Computed values

formula, space group, method, shear elastic modulus [GPa], E-modulus [GPa]
hexagonal Ta3SnS6, P6_3/mcm, r2SCAN, 47, 115
NaCu2Te2, P-3m1, r2SCAN+rVV10, 12, 33
Ca3GaN3, C2/m, r2SCAN, 48, 123
TbNi6Ge4, P-6m2, r2SCAN, 60, 160
Nb3Se4, P63/m, r2SCAN, 45, 113
tetragonal W3P, I-42m, PBEsol, 118, 315
trigonal Ge3Te2Se, P-3m1, r2SCAN+rVV10, 49, 115
α-zinc metaphosphate, -, r2SCAN, 45, 116